Calculated properties

formula, space group, system, method, remark, result
Nb, Im-3m, "Nb-site Ir impurity at the edge dislocation (b = 1/2⟨111⟩), Burgers vector 1/2⟨111⟩, line along ⟨112⟩, glide plane (110), one defect per 8.0 Å of line", PBEsol, -, distance from Ir to its nearest atom (at the core) 2.53 Å; Löwdin charge of Ir (at the core) 0.28 e; distance of its best site from the core's centre 0.9 Å; excess Voronoi volume of its best site in the clean core -3.1 %
iridium interstitial in amorphous Ga2O3, -, "charge 0, mean over cells' lowest sites", r2SCAN, this method missed its lab check; a learned potential made the glass; charge or spin leaves the guest in some cells, distance from Ir to its nearest atom 1.94 Å
added iridium atom in amorphous SiOₓ at x = 1.75, -, "charge +1, mean over cells' lowest sites", r2SCAN, this method missed its lab check; the glass is a bond-switching model, distance from Ir to its nearest atom 2.20 Å